Task: estimate the r²SCAN result for MgIr2In2 in Immm (remark: metallic, and in good metals electrons carry most of the heat).
Answer: bulk-to-shear modulus ratio 2.39, P-wave velocity V_P 4.32 km s⁻¹, speed of sound (transverse waves) 2.24 km s⁻¹, average sound velocity 2.50 km s⁻¹, Debye temperature T_D 284 K and minimal lattice thermal conductivity (k_min) 0.71 W/(m·K)

Task: estimate the r²SCAN result for PdRhNiZr in Pmmm, orthorhombic.
Answer: ε″ (interband, 3 eV) 27 and ε″ (interband, 5 eV) 8.0

Q: What does r²SCAN give for Sc2Co3Sn in P63/mmc?
A: The Sc 3d PDOS at E_F (states/eV/Sc atom) is 0.59, the Co 3d PDOS at E_F (states/eV/Co atom) is 0.44, the Sn 5s PDOS at E_F (states/eV/Sn atom) is 0.018 and the Sn 5p PDOS at E_F (states/eV/Sn atom) is 0.24.

Q: What does r2SCAN+rVV10 give for the 121Sb Mössbauer spectrum of K2CeSbSe4 in P2/m?
A: The Sb Mössbauer isomer shift with respect to InSb is -8.27 mm/s, the Sb Mössbauer quadrupole coupling constant e²qQ is 0.92 mm/s, the Sb-site V_zz is -2.11 ×10²¹ V/m² and the Sb quadrupolar asymmetry parameter η_Q is 0.89.